Simulation summary

PBE predicts that a (010)-oriented surface of MgZn₂Se₃ [No. 44] (slab thickness = 6.1 Å) (remark: doubtful: it includes the strain energy of another functional's geometry) has a surface formation energy of 0.40 J m⁻². PET-OMat-S (machine-learned potential) predicts that a (100)-oriented surface of TiAl3-type Pd₃In (slab thickness = 6.1 Å) has a surface formation energy of 1.28 J m⁻². LDA predicts that the (100) surface of FeCoNi [I4mm] (3.7 Å film) (remark: doubtful: it includes the strain energy of another functional's geometry) has a surface formation energy of 3.42 J m⁻². WC gives the (11-20) surface of MgHgSeTe [R3m] (6.7 Å film) (remark: doubtful: it includes the strain energy of another functional's geometry) a surface formation energy of 0.31 J m⁻². PBEsol predicts that a (112̄0)-oriented surface of WSiC₂ [No. 156] (slab thickness = 6.2 Å) has a surface formation energy of 2.32 J m⁻². PBEsol predicts that a (001)-oriented surface of Co₂Ni₃ [No. 71] (slab thickness = 6.1 Å) has a surface formation energy of 2.92 J m⁻². r2SCAN gives a (112̄0)-oriented surface of PdPtF₆ [No. 148] (slab thickness = 13.2 Å) (remark: doubtful: it includes the strain energy of another functional's geometry) a surface formation energy of 0.52 J m⁻². PBE gives a (010)-oriented surface of NiFe [No. 65] (slab thickness = 21.5 Å) a surface formation energy of 2.23 J m⁻². r2SCAN predicts that a (001)-oriented surface of MgHg₂ [No. 12] (slab thickness = 6.8 Å) (remark: doubtful: it includes the strain energy of another functional's geometry) has a surface formation energy of 0.61 J m⁻². PBEsol gives a (010)-oriented surface of Y₂Sc₃N₅ [No. 71] (slab thickness = 9.3 Å) a surface formation energy of 1.16 J m⁻². PBE gives the (010) surface of Ba3Cd2As4 [C2/m] (9.3 Å film) a surface formation energy of 0.61 J m⁻². PBE predicts that the (11-20) surface of LiZnSb [P63mc] (6.5 Å film) (remark: doubtful: it includes the strain energy of another functional's geometry) has a surface formation energy of 0.47 J m⁻². PBE+D3(BJ) gives the (0001) surface of rhombohedral Sb [R-3m] (3.7 Å film) a surface formation energy of 0.38 J m⁻². PET-OMAD-S (machine-learned potential) gives the (110) surface of HfZrN2 [P4/mmm] (6.8 Å film) a surface formation energy of 1.41 J m⁻². PBE gives a (100)-oriented surface of AgCuNiSn [No. 31] (slab thickness = 6.7 Å) a surface formation energy of 0.90 J m⁻². r2SCAN+SOC predicts that a (110)-oriented surface of ordered Rb₀.₅K₀.₅Cl [No. 123] (slab thickness = 9.8 Å) (remark: doubtful: it includes the strain energy of another functional's geometry) has a surface formation energy of 0.14 J m⁻². r2SCAN+rVV10 predicts that a (100)-oriented surface of Nb₂Mo₃ [No. 12] (slab thickness = 19.4 Å) (remark: doubtful: it includes the strain energy of another functional's geometry) has a surface formation energy of 3.40 J m⁻². PBEsol gives a (010)-oriented surface of FeCu₄Al₅ [No. 12] (slab thickness = 8.0 Å) a surface formation energy of 1.64 J m⁻². MACE-MPA-0+D3(BJ) (machine-learned potential) predicts that a (112̄0)-oriented surface of CdHgSeTe [No. 160] (slab thickness = 4.6 Å) has a surface formation energy of 0.28 J m⁻². PBEsol predicts that a (100)-oriented surface of LaFeSi [No. 129] (slab thickness = 4.0 Å) (remark: doubtful) has a surface formation energy of 1.49 J m⁻². PBEsol gives a (112̄0)-oriented surface of hcp titanium (slab thickness = 4.3 Å) a surface formation energy of 2.06 J m⁻². As measured, Ti (P63/mmc) has a mean surface energy of 1.7 J/m². PET-OMat-S (machine-learned potential) predicts that a (100)-oriented surface of MoGeSi [No. 107] (slab thickness = 6.6 Å) has a surface formation energy of 2.11 J m⁻². MACE-MPA-0 (machine-learned potential) gives a (101̄0)-oriented surface of NbSiC₂ [No. 186] (slab thickness = 11.0 Å) a surface formation energy of 1.50 J m⁻². PET-MAD-S 1.6 (machine-learned potential) predicts that a (110)-oriented surface of zinc-blende ZnTe (slab thickness = 8.7 Å) has a surface formation energy of 0.35 J m⁻². Measurements on it find a surface energy of 0.56 J/m² ((110) face, fracture energy, fracture experiments). PBE predicts that a (111)-oriented surface of L12 Pd₃Fe (slab thickness = 4.5 Å) has a surface formation energy of 1.40 J m⁻². PBEsol gives a (001)-oriented surface of B1 potassium iodide (slab thickness = 18.0 Å) (remark: doubtful: it includes the strain energy of another functional's geometry) a surface formation energy of 0.10 J m⁻². Measurements on the (001) surface of KI (Fm-3m) find a surface energy of 0.139 J/m² ((001) face, extrapolated to 0 K, cleavage or contact angle). SevenNet-0 (machine-learned potential) gives a (110)-oriented surface of TiNbRu₂ [No. 225] (slab thickness = 8.7 Å) a surface formation energy of 1.32 J m⁻². MEAM (force field) gives a (001)-oriented surface of Pt₂Ni₃ [No. 12] (slab thickness = 12.6 Å) a surface formation energy of 2.04 J m⁻². PET-MAD-S 1.6 (machine-learned potential) gives a (110)-oriented surface of TiTaSi₄ [No. 22] (slab thickness = 4.1 Å) a surface formation energy of 2.07 J m⁻². MACE-MPA-0+D3(BJ) (machine-learned potential) predicts that the (110) surface of SnGeO4 [I41md] (4.6 Å film) has a surface formation energy of 1.18 J m⁻². r2SCAN gives the (110) surface of Ni2GaAl [Fm-3m] (8.1 Å film) a surface formation energy of 1.52 J m⁻². EAM (force field) gives the (111) surface of Au [Im-3m] (4.8 Å film) a surface formation energy of 1.56 J m⁻². In experiments on Au (fcc, Fm-3m), the mean surface energy is 1.4 J/m².